Crystal; System; Functional; Remark; Result
short-circuited NiSi2(001)/ZrO2(001)/NiSi2(001) capacitor with a ferroelectric Pca2_1 film and Si-terminated electrodes; 8 cation planes thick, fluorite-type NiSi2 strained to fit the film, abrupt single-domain model, polarization counted from cubic fluorite; PBEsol in Quantum ESPRESSO on r²SCAN+rVV10 geometries; "the same calculation in HSE06 missed its lab check; the electrode is strained by up to 5.8%; an electrode reconstructed"; "E_C − E_F at the interface that the polarisation points away from 0.97 eV; conduction-band offset from the electrode Fermi level (P toward the interface) 0.91 eV; E_F − E_V at the interface that the polarisation points away from 2.85 eV; hole Schottky barrier height with polarization pointing toward the interface 2.91 eV"
amorphous In-Ga oxide (In:Ga = 1:5); "Ga atom (neighbours O at 1.80, 1.83, 1.85 and 1.86 Å; nearest metal Ga at 2.80 Å; 2.16 Å from the defect) at an O vacancy (charge +2; the missing O was bonded to 4 Ga; nearest metals Ga at 2.2 Å, Ga at 2.2 Å, Ga at 2.5 Å, Ga at 2.7 Å and Ga at 3.5 Å)"; r²SCAN; "such values missed their lab check; a learned potential made the glass"; "⁷¹Ga quadrupolar coupling constant C_Q -16.8 MHz; η (EFG) 0.54"
gaseous WCl(NH2); name: amidochlorotungsten; B2GP-PLYP-D3(BJ)//ωB97X-D3(BJ); "not checked against measurements; a ground state's spin is unsure"; "vertical ionization energy 7.78 eV; adiabatic ionization energy 7.22 eV; vertical electron affinity (VEA) 1.10 eV; EA (adiabatic) 1.29 eV"
adsorbate-free Ru (0001) facet; "C atom (bonded to H and 2 C, and to 2 Ru of the surface; one of 2 alike) of intact adsorbed RuCp2, coverage 0.99 per nm²"; PBEsol ΔSCF on r²SCAN+rVV10 geometries; "not checked against measurements; partly dissociated, with a bond stretched by over 18%; at best metastable, as a reacted form is lower"; C 1s core-level shift relative to C bonded to H, 2 C and Ru in gas-phase RuCp2 (adsorbate-free surface's work function added) -0.31 eV
Si-I; substitutional Co impurity (CoSi), charge 0, spin 1/2, about C3v symmetry; DD-PBE0 on HSE06 geometries; "not fully relaxed; may be spin-contaminated"; "integrated spin density summed over all Co sites 0.99 electrons; integrated spin density summed over all Si sites 0.01 electrons"
gas-phase dissociation PH(NMe2) → P(NMe2) + H; -; CCSD(T)//ωB97X-D3(BJ); "not checked against measurements; spin-contaminated"; 0 K bond dissociation energy 3.12 eV
the gas-phase ion-pair formation e⁻ + Hf(SH) → Hf⁺ + SH⁻ + e⁻; -; PBE0-D3(BJ)//ωB97X-D3(BJ); "not checked against measurements; an atom's spin-orbit lowering may be too small; the neutral has a lower form"; thermochemical threshold at 0 K 8.17 eV
N-vacancy defect near the interface of pseudomorphically strained Al0.25Ga0.75N on GaN(0001); 1.6 Å into the Al0.25Ga0.75N from interface 2, the N face, (000-1), of GaN against Al0.25Ga0.75N, at a site bonded to 1 Al + 3 Ga; TASK; "one site in one model; a metastable level in HSE06; the same calculation in HSE06 missed its lab check"; ε(+3/+2) − E_VBM, GaN 0.01 eV